DFT results

When a self-trapped hole in In2TeSe2 (I41md) is calculated with r²SCAN+rVV10, the trapping energy is 0.02 eV, the level above valence band is 0.22 eV and the distortion energy is 0.20 eV.
We ran HSE06 on a C–C defect pair (C_As–C_As) in zinc-blende AlAs (remark: shallow levels aren't counted) and found that its only stable charge is -2 e.
When a H interstitial defect (Hᵢ) in trigonal Bi₂In₄S₉ (No. 165) is calculated with r²SCAN with HSE06 band edges, the transition level above valence band (+1/-1) is 1.54 eV and the transition level below conduction band (+1/-1) is 0.41 eV.
When a N substitutional on Te (N_Te) in monoclinic AgInTeSe (No. 9) (in the growth environment that most promotes this defect) is calculated with r²SCAN+rVV10 with HSE06 band edges, the formation energy with Fermi level in mid gap is 3.38 eV.